{"formula": "Fe5Pb", "sg": "#123", "case": "no spin", "xc": "vdW-DF", "DOS near E_F (about ±0.4 eV) [states/eV per atom]": 2.216}